formula, theory, remark, nearest-neighbor Zn distance at the step foot [Å], Bader atomic charge at the step foot [e], absolute value of the Hirshfeld magnetic moment at the step's foot [μB]
single adatom of Pd at a step of type A (square microfacet) on Zn(0001), r2SCAN+rVV10, "the adatom is metastable, as it's lower once it enters or rearranges the surface", 2.49, -0.48, 0.00